Simulation summary

At the r²SCAN level, B substituting for Si at the metastable form of the coincidence interface of C54 TiSi2(001) with N-terminated wurtzite AlN(000-1) (one solute atom per 0.79 nm², matched at 4:9 surface cells, rotated by 0.1°, AlN strained by 2.5% and 1.9%, with a the shortest axis and c the longest) (remark: not checked against measurements; an idealized interface, with no sites tried inside the AlN; the clean interface may be only metastable; the conductor would break within itself first) shows a free-surface segregation energy from a substitutional site in bulk TiSi2 (negative if bound) (solute on the TiSi2 fracture surface) of -1.50 eV. According to r²SCAN, a substitutional nitrogen impurity (N_O) in an amorphous oxide of In and Zn in the atomic ratio 1:5 (in place of an O atom that was bonded to Zn at 1.98 and 2.01 Å and In at 2.16 and 2.23 Å, Fermi level at the bottom of the conduction band, with 1/2 N2 and 1/2 O2 as references) (remark: a learned potential made the glass; not checked against measurements, and a related check on crystals missed; a single hole may be bound too weakly; one site in one model) has a formation energy (charge 0) of 4.60 eV. At the optB88-vdW//rev-vdW-DF2 level, SiH2OC(CH3)(CHC(CH3)(O))* → SiHOC(CH3)(CHC(CH3)(O))* + H* on Ni/Si-terminated NiSi(111) (remark: the same calculation in rev-vdW-DF2 missed its lab check; the barrier may be too low, as DFT didn't follow the whole path) shows an activation barrier from the adsorbed reactant of 0.58 eV. According to HSE06-D3(BJ)//r2SCAN+rVV10, the reaction Hf(NMe2)4 → Hf(NMe2)3* + NMe2* (Hf(NMe2)4 = tetrakis(dimethylamido)hafnium) at a full inhibitor layer of ethanol (bound by EtOH + OH* → C2H5O* + H2O; 5.6 per nm²) on Cu2O(100) with 5.6 bridging OH per nm² (a model of copper's native oxide) (1.43 nm² cell) (remark: not checked against measurements; a surface atom is drawn up, over an unknown barrier; from a constrained structure, not a true saddle) has a transition-state energy (relative to the separated reactants) of 4.06 eV and an activation barrier (from the adsorbed state) of 4.70 eV. According to HSE, arsenic incorporated on the nitrogen sublattice in ordered Ga0.125Al0.875N (Cm) (ordered alloy, substitution at a 2a site surrounded by 3 aluminum and 1 gallium atoms, on average 1.91 Å away) (remark: a further charge may be stable; a charge may not be stable) has a highest stable charge of 6 e. At the r2SCAN+rVV10 level, the reaction Si-C + NH3 → Si-NH2 + H-C of one molecule with one Si-C bond in organosilicate glass (SiCOH) with CH2 as a quarter of its bridges (modelled as Si32C16O48H32) (at one 1.87 Å bond picked as typical, with the attacked Si bonded to 2 O and 2 C, and the leaving C to 2 H and 2 Si at angles of 109°, 110° and 111° to the bond, with the molecule beside it, before it reacts) (remark: the glass is a bond-switching model) shows a distance from the attacked Si to the leaving C of 1.87 Å, a distance from the attacked Si to the molecule's N of 4.24 Å, a distance from the molecule's N to the transferred H of 1.02 Å and a distance from the leaving C to the transferred H of 3.65 Å. At the transition-state theory on r2SCAN+rVV10 level, the reaction aniline → C6H6N* + H* (by C-H scission) on Pt (111), bare (1.07 nm² surface unit cell, gas-phase pressure of 10 Pa) (remark: this method missed its lab check on sticking probabilities; its electronic state is in doubt; with estimated vibrations) shows a log10 of the prefactor of the reaction from the adsorbed state in s⁻¹ (250 °C) of 12.5 and a log10 of the rate constant of the reaction from the adsorbed state in s⁻¹ (250 °C) of 0.1. According to r2SCAN+rVV10, a free-standing (100) film of 6 cation layers cut from monoclinic (P21/c) HfO2 (at +3% biaxial strain, bare) (remark: the same calculation in HSE06 missed its lab check; the k-mesh can miss a band edge) has an ionisation energy (from the bulk band edge, mean of both faces) of 7.93 eV. At the B2GP-PLYP-D3(BJ)//ωB97X-D3(BJ) level, the gas-phase dissociation Ir(acac)(CO)2 → Ir(CO)2 + acac (acac: acetylacetonato) (remark: not checked against measurements) shows a bond dissociation energy at 0 K of 4.78 eV. According to r2SCAN on r2SCAN+rVV10 geometries, a defect associate of a vacant Ga site and O replacing N at the 180° (10-10) domain boundary in wurtzite-type GaN (IDB* (zigzag) domain wall, total defect charge q = -2, defect at x, y, z = (0.333, 0.667, 0) and (0.333, 0.667, -0.5) in the non-polar parent phase cell, one per 99 Å² of wall area, no bowing or kinks during wall motion) (remark: not checked against measurements; the defect partly reverses its neighbours; uncorrected for its images' field, which can attract the wall) has a barrier for the wall to step through the defect (easier direction) of 2.121 eV, a barrier for the wall to step through the defect (harder direction) of 2.690 eV, a highest overall climb for the wall to pass the defect (easier direction) of 3.708 eV and a highest overall climb for the wall to pass the defect (harder direction) of 4.715 eV. According to GGA-PBEsol, the Σ5 (310)[001] symmetric tilt coincidence-site-lattice boundary in CsCl-type RuAl with Sn occupying the Al site (solute coverage of one atom per 0.84 nm²) (remark: not checked against measurements) has a segregation energy from a substitutional site in bulk RuAl (negative if bound) (most stable site) of -0.14 eV. According to RPBE//rev-vdW-DF2, Ti(NH3)F3* → Ti(NH2)F3* + H* on N/Ti-terminated TiN(100) (remark: this method puts whole depositions too far uphill) has a reaction energy (each species adsorbed separately) of -0.56 eV. According to GGA-PBEsol, polar orthorhombic (Pca21) ZrO2 with La on 6.25% of the cation sites, Al on 6.25% of the cation sites and compensating vacancies on 3.12% of the O sites (stress-free, one quasi-random Zr28La2Al2O62 cell, uniform polarization reversal with the polar and spacer layers swapping roles) (remark: not checked against measurements; the polar phase is strongly distorted; includes an atom's hop to another site) has a switching barrier of 31.2 meV per formula unit, an energy of the reversed state relative to the start, with the dopants left in place of 24.0 meV per formula unit and a spontaneous polarization (half the charge switched along c) of 42.6 μC/cm². According to CCSD(T)//ωB97X-D3(BJ), the electron-induced loss of a singly charged chlorine cation from gas-phase ReCl3 leaving neutral ReCl2 and 2 free electrons (remark: not checked against measurements) has a thermochemical threshold energy at 0 K of 16.04 eV. According to r2SCAN+rVV10, Si0.5Ge0.5(100)(2×1) with one H on each dimer atom and 1.6 HCl per nm² adsorbed onto it (1.23 nm² surface cell) (remark: a rebuilt layer, which a real surface needn't reach; one random arrangement of the alloy; this method missed its lab check on level shifts) has a shift of the vacuum level from the unmodified surface (against the potential deep in the slab) of 0.36 eV. At the HISS level, platinum at an interstitial site in quartz (silica) (P3221) (spin magnetic moments of 1 and 0 μB in charge states -1 and -2, respectively, metastable in charge state -2) (remark: one charge is never the lowest (negative U); such values missed their lab check) shows a relaxation energy (charge -1, from the geometry of charge -2) of 1.44 eV, a Huang Rhys factor (charge -1, from the geometry of charge -2) of 66, an effective phonon energy (charge -1, along the -1/-2 configuration coordinate) of 18 meV, a relaxation energy (charge -2, from the geometry of charge -1) of 1.97 eV, a Huang Rhys factor (charge -2, from the geometry of charge -1) of 71 and an effective phonon energy (charge -2, along the -1/-2 configuration coordinate) of 24 meV. At the ωB97M-V//ωB97X-D3(BJ) level, the gas-phase dissociative electron attachment e⁻ + Rh(MeCp)2 → Rh(MeCp) + MeCp⁻ (remark: not checked against measurements) shows a thermochemical threshold energy at 0 K of 2.12 eV. According to HSE06 (partly with r2SCAN force constants) + T-matrix and Boltzmann transport, cobalt incorporated on the aluminum sublattice in zinc-blende aluminum arsenide (q = -1, S = 3/2, without phonon–carrier scattering, n_def = 1×10²⁰ cm⁻³) (remark: the same calculation in r2SCAN missed its lab check on dopants that give free carriers; leaves out scattering by the defect's spin or reorientation) has a mean phonon-defect scattering rate from the mass change alone (0.5 THz) of 0.0029 ns⁻¹, a mean phonon-defect scattering rate from the mass change alone (1 THz) of 0.056 ns⁻¹, a mean phonon-defect scattering rate from the mass change alone (1.5 THz) of 0.39 ns⁻¹, a mean phonon-defect scattering rate from the mass change alone (2 THz) of 2.3 ns⁻¹, a mean phonon-defect scattering rate from the mass change alone (3 THz) of 15 ns⁻¹ and a mean phonon-defect scattering rate from the mass change alone (4 THz) of 9.0 ns⁻¹. At the rev-vdW-DF2 level, the dissociation of adsorbed SiClF into adsorbed SiCl and F on the Si-terminated (111) surface of C54-phase TiSi2 with 17.6 preadsorbed Si atoms per nm² (surface cell area 1.36 nm²) (remark: the layer has a lower arrangement that the search missed; the surface itself rearranges; the layer rearranges into a lower form than its reference; the search may have missed a lower arrangement of the layer) shows a F-Si distance in the transition state (breaking bond) of 2.21 Å, a magnitude of the transition state's imaginary frequency (rigid slab) of 111 cm-1, a net Bader charge on the adsorbate in the transition state of -0.76 e and a zero-point correction to the forward barrier of -0.04 eV. According to LDA on r2SCAN geometries, the (110) APB in gallium phosphide (F-43m) (after a lateral shift from the ideal structure) (remark: not checked against measurements) has a fault energy of 500 mJ/m². According to r2SCAN ΔSCF on r2SCAN+rVV10 geometries, a surface O atom (bonded to H and 2 Al, and to Ti of the adsorbate; donating 2 H bonds to O; 0.1 Å below the adsorbate-free surface's top heavy atom) beside the adsorbed product of the step O-H* + O-TiCl3* → (O)2TiCl2* + HCl (earlier: TiCl4 binds at O-H and loses Cl as HCl) on hydroxylated (0001) surface of α-Al2O3 with a bridging OH density of 15.3 nm⁻² (adsorbate coverage of 0.73 per nm²) (remark: its lab check passed, but had no case like this; the product may have lower forms) has a core-level O 1s binding energy (from the vacuum level of the adsorbate-free surface, calibrated to one measured line) of 535.99 eV, a core-level O 1s binding-energy shift (relative to the substrate's own line) of 1.75 eV, an initial-state part of the O 1s shift (relative to the substrate's own line) of 1.34 eV and a final-state (screening) part of the O 1s shift (relative to the substrate's own line) of 0.41 eV. According to HSE06 on r2SCAN geometries, an O atom (bonded to 1 In, 2 Ga and 1 Zn; to 3 In and 1 Ga without the defect; 1.86 Å from the defect) at an O vacancy holding one H (charge -1; as H on metal; the missing O was bonded to 3 In and 1 Ga; nearest metals Ga at 1.5 Å, Zn at 1.9 Å, Ga at 2.2 Å, Zn at 3.2 Å and Ga at 3.3 Å) in amorphous form of InGaZnO4 (remark: such values missed their lab check; a learned potential made the glass; metals trap two of the electrons, and in HSE06 such forms are almost never as stable as charge +1) has a quadrupole coupling C_Q of ¹⁷O of 4.26 MHz. According to ωB97M-V//PBE0-D3(BJ), gaseous TaH3 (remark: spin-orbit coupling is treated only roughly) has an energy of the broken-symmetry singlet relative to the triplet of 21.2 kJ/mol. At the rev-vdW-DF2 level, CH3C adlayer on the Si/Ti-terminated Ti5Si3(0001) surface (surface cell area 1.44 nm²) (remark: not checked against measurements; the program warned about an electronic state) shows a mean formation energy per adsorbate (0.7 per nm², against CH4(g) and H2(g)) of 0.68 eV, a mean formation energy per adsorbate (2.8 per nm², against CH4(g) and H2(g)) of 0.94 eV, a mean formation energy per adsorbate (5.6 per nm², against CH4(g) and H2(g)) of 1.35 eV, a mean formation energy per adsorbate (6.9 per nm², against CH4(g) and H2(g)) of 1.50 eV, a mean formation energy per adsorbate (8.3 per nm², against CH4(g) and H2(g)) of 1.64 eV and a mean formation energy per adsorbate (9.0 per nm², against CH4(g) and H2(g)) of 1.81 eV. At the r²SCAN level, the 3C polytype of SiC (F-43m) in which tellurium substitutes for 1.56% of the silicon atoms (7.6×10²⁰ dopants per cm³) (regularly spaced neutral dopants, constrained to the pristine r2SCAN cell, no SO coupling) (remark: not checked against measurements) shows a shift of the valence band edge on doping (aligned at the host's cores) of -0.045 eV, a spectral weight kept by the valence band edge of 97 %, a share of the valence band edge on Te of 0.2 %, a shift of the conduction band edge on doping (aligned at the host's cores) of -0.129 eV, a spectral weight kept by the conduction band edge of 98 % and a share of the conduction band edge on Te of 8.4 %. At the r²SCAN level, the 3C polytype of SiC (F-43m) in which tellurium substitutes for 1.56% of the carbon atoms (7.6×10²⁰ dopants per cm³) (regularly spaced neutral dopants, constrained to the pristine r2SCAN cell, no SO coupling) (remark: not checked against measurements) shows a number of free electrons per dopant of 2. At the LAK + defect scattering theory level, Ga on Co's site in CoSi2 (Fm-3m) (remark: not checked against measurements) shows a residual resistivity in the dilute limit of 3.96 μΩ cm per at.%. According to HSE06 (partly with r2SCAN force constants) + T-matrix and Boltzmann transport, lithium incorporated on the carbon sublattice in 3C-silicon carbide (F-43m) (1×10²⁰ cm⁻³ defects in the +3 charge state, Li displaced on relaxation into an interstitial–vacancy-like pair, without phonon–carrier scattering) (remark: the same calculation in r2SCAN missed its lab check on dopants that give free carriers; from a small supercell, whose images affect the defect strongly) has a mean phonon-defect scattering rate from the mass change alone (2 THz) of 0.0021 ns⁻¹, a mean phonon-defect scattering rate from the mass change alone (3 THz) of 0.011 ns⁻¹, a mean phonon-defect scattering rate from the mass change alone (4 THz) of 0.035 ns⁻¹, a mean phonon-defect scattering rate from the mass change alone (6 THz) of 0.19 ns⁻¹, a mean phonon-defect scattering rate from the mass change alone (8 THz) of 0.78 ns⁻¹ and a mean phonon-defect scattering rate from the mass change alone (12 THz) of 1.5 ns⁻¹. According to CCSD(T)//ωB97X-D3(BJ), the gas-phase dissociative ionization e⁻ + BHMeCl → BHMe + Cl⁺ + 2 e⁻ (remark: not checked against measurements) has a thermochemical threshold energy at 0 K of 18.22 eV. At the r2SCAN+rVV10 level, 3-hexyne adsorbed on W(110), with half a layer of O in threefold hollows (2×1) (coverage 0.88 × 10¹⁴ cm⁻², molecular state) (remark: a bond of the surface opens) shows a deformation energy of the surface of 0.61 eV, a deformation energy of the adsorbate of 3.82 eV, an interaction energy of the deformed adsorbate and surface of -8.33 eV and a nonlocal dispersion term of the adsorption energy of -0.73 eV. According to r²SCAN, a vacancy of O next to a vacancy of O in wurtzite ZnO (P63mc) (net spin 0 μB at charge +2 and 1 μB at charge +1) (remark: one charge is never the lowest (negative U); from an extrapolated curve; such barriers missed their lab check, and real ones can be far lower) has a classical capture barrier from the configuration-coordinate curves (electron capture at charge +2) of 0.16 eV, a Marcus capture barrier (electron capture at charge +2) of 0.17 eV and a Marcus capture barrier (hole capture at charge +1) of 0.01 eV. According to r2SCAN+rVV10, tetragonal (P42/nmc) Hf0.5Zr0.5O2 co-doped with Y on 6.25% and Ti on 3.12% of the cation sites, with compensating vacancies on 1.56% of the O sites (unstressed, disorder represented by a single Zr15Hf14Y2TiO63 quasirandom cell) (remark: not checked against measurements) has a Hill bulk modulus of 200 GPa and a Hill shear modulus of 67 GPa.